Simulation summary

| Formula | Space group | Case | Theory | Remark | Result |
|---|---|---|---|---|---|
| SnHfS2Te2 | P3m1, #156 | - | HSE12s | - | theoretical band gap 0.0 eV |
| Pt2ZrMgSr | I-4m2, #119 | - | PET-OMat-S (machine-learned potential) | - | bulk modulus 85 GPa |
| Cd3Te2Se | Cm, #8 | - | DFT (PBEsol) | - | energy of formation -0.4 eV/atom |
| TeP2O6F2 | P-3, #147 | +1% (0001) biaxial strain | HSE06+D3 | without LO-TO splitting | top optical phonon 1089 cm-1 |
| GaHg3Sr | I4mm, #107 | uniaxially strained by +1.5% along [100] | r2SCAN meta-GGA | - | lattice constant c 11.31 Å; density 9.851 g/cm³; mean distance to the nearest neighbour 2.837 Å; shortest distance from Sr to its first shell of neighbours 3.557 Å; longest distance from Sr to its first shell of neighbours 3.784 Å; mean transverse strain -0.388 % |
| B2 CuPd | Pm-3m, #221 | -1% (111) biaxial strain | TM | - | density of states within about 0.2 eV of the Fermi level 0.931 states/eV per atom; mean Fermi velocity 3.199 10⁵ m/s; energy relative to the unstrained cell 3.491 meV/atom; mean in-plane stress, positive in tension -3.841 GPa |
| Ga2GeSe | I-42d, #122 | - | HISS | - | mean electron mass 0.08 m_e |
| silver gallium selenide | P-4m2, #115 | ε = +2.4% along [110], all other strain components zero | MS0 | - | energy relative to the unstrained cell 3.612 meV/atom; uniaxial stress, positive in tension 1.699 GPa |